Formula; Space group; Functional; Formation energy [eV per atom]
yttrium tantalum oxide (YTa3O9); P21/m; r²SCANh; -3.33
Ti2GeSi3; Pmma; r²SCAN; -0.51
HfMo6S14I4Br2Cl6; C2/m; r²SCAN+D4; -0.87
ScNiRh2B; P4/mmm; r²SCAN; -0.75